Simulation summary

Q: What does SevenNet-0 (machine-learned potential) give for orthorhombic Zr2PbMgO6 in Pmm2?
A: The formation energy is -2.58 eV per atom.